According to DFT-PBEsol, SnNb2O6 in P-3m1 (on the lattice of Nb2TiO6) has a mean nearest-neighbour (NN) spacing of 2.032 Å and an average Sn-site bond length (8 nearest neighbors) of 2.205 Å. At the PBE+D3(BJ) level, MoReS3Se in Pm (+3% biaxial strain in the (001) plane, other dimensions held) shows a mean nearest-neighbour (NN) spacing of 2.414 Å, a shortest S nearest-neighbour distance of 2.367 Å and a first-shell S bond distance (max.) of 2.466 Å. At the DFT-PBE level, Ir2LiNaO4 in P2/m (+2.4% biaxial strain in the (010) plane, other dimensions held) shows a mean nearest-neighbour (NN) spacing of 2.180 Å, a shortest Ir nearest-neighbour distance of 2.095 Å and a first-shell Ir bond distance (max.) of 2.124 Å. According to DFT-PBE, rock-salt AgCl (+3% shear strain between [001] and [110]) has a mean nearest-neighbour (NN) spacing of 2.809 Å, a shortest Cl nearest-neighbour distance of 2.809 Å and a first-shell Cl bond distance (max.) of 2.809 Å.